AM05 predicts that Ca2TiPt3Si4 in P-4m2 has a density of states within about 0.4 eV of the Fermi level of 0.483 states/eV per atom. LDA predicts that a neutral Hf vacancy (next to 1 C and 3 N) in Hf2CN in R3m (28-atom cell) has a density of states within about 0.4 eV of the Fermi level of 0.243 states/eV per atom.